Computed values

At the CCSD(T)//ωB97X-D3(BJ) level, the dissociative attachment process e + CoClBr2 → Cl⁻ + CoBr2 in the gas phase (remark: not checked against measurements; some of this molecule's thresholds have a large triples correction) shows a thermochemical onset at 0 K of -1.63 eV.

At the scalar-relativistic r2SCAN level, a neutral Ar atom interacting with a neutral La atom in vacuum (lowest state found, E(AB) − E(A) − E(B)) (remark: not checked against measurements) shows an energy relative to the separated atoms at R = 0.6 Å of 987.3 eV, an energy relative to the separated atoms at R = 0.7 Å of 596.6 eV, an energy relative to the separated atoms at R = 0.8 Å of 384.9 eV and an energy relative to the separated atoms at R = 0.9 Å of 259.4 eV.

At the r2SCAN ΔSCF on r2SCAN+rVV10 geometries level, a surface Ti atom (bonded to 5 N, and to Cl of the adsorbate; 0.1 Å above the adsorbate-free surface's top heavy atom) beside the adsorbed product of the step HfCl4 → HfCl3* + Cl* on bare TiN (100) substrate (adsorbate coverage of 0.86 per nm²) (remark: its lab check passed, but had no case like this; the program warned about the relaxation's electronic state; the product may have lower forms) shows a XPS chemical shift of Ti 2p3/2 from the substrate component of 0.53 eV, a Ti 2p3/2 core-level shift excluding final-state screening, relative to the same line of the substrate of 0.58 eV and a screening component of the substrate-referenced titanium 2p3/2 binding-energy shift of -0.05 eV.

According to r2SCAN ΔSCF, an In atom (neighbours O at 2.13, 2.18, 2.24, 2.27 and 2.27 Å; H at 1.84 Å; nearest metal Zn at 2.85 Å; 1.84 Å from the defect) at interstitial H (charge -1; as H on metal; nearest metals In at 1.8 Å, Zn at 2.2 Å, Zn at 2.5 Å, Zn at 3.2 Å and In at 3.3 Å) in amorphous multicomponent oxide with In, Ga and Zn cations in a mole ratio of 5:1:6 (remark: not checked against measurements; a learned potential made the glass; usually not the lowest form at this charge; without the cell's charged background, about 0.2 eV higher per unit of positive charge) has an In 3d core-level binding energy shift relative to the In average in the defect-free film of -0.53 eV.

At the rev-vdW-DF2 level, an ordered monolayer of the carboxylic acid C9H18O2 (R-COOH → RCOO* + H*, R = octyl, H* on a surface anion) on bare α-Al2O3(0001) (5.11 molecules per nm², 1 per cell) (remark: this kind of calculation missed its lab check; such tilts were far too large) shows a polar angle of the tail axis measured from the substrate normal of 29 °.

At the HISS level, a zinc–oxygen divacancy in IGZO (space group P2/m) (ordered cation arrangement, at the O site with 2 Ga and 2 Zn nearest neighbours, mean distance 1.99 Å, net magnetization 0 μB in charge state +2 and 1 μB in charge state +1, metastable structure in charge state +1) (remark: one charge is never the lowest (negative U); this method missed its lab check) shows a (2+/+) defect level above the top of the valence band of 3.68 eV and a (2+/+) defect level below the bottom of the conduction band of 0.36 eV.

According to transition-state theory with Eckart tunneling on ωB97M-V//ωB97X-D3(BJ), the gas-phase reaction Hf(CH3O)3Cp + SiH3OH → Hf(OSiH3)(CH3O)2Cp + CH3OH (second reactant: a molecular model of a lone silanol, in its smallest model; surface modeled: silica) (remark: not checked against measurements; overstated, as the saddle lies below the reactants) has a log10 of the fraction of collisions leading to reaction at 100 °C (high-pressure limit) of -3.1, a log10 of the fraction of collisions leading to reaction at 200 °C (high-pressure limit) of -3.9, a log10 of the fraction of collisions leading to reaction at 300 °C (high-pressure limit) of -4.3 and a log10 of the fraction of collisions leading to reaction at 400 °C (high-pressure limit) of -4.6.

According to DFT (r2SCAN), chromium diffusing by the vacancy mechanism in scandium trialuminide (space group Pm-3m) (on the Al sublattice, in a pair with one Al vacancy) (remark: not checked against measurements) has a solute–vacancy binding enthalpy at 0 K (positive when the pair is bound) of -0.04 eV.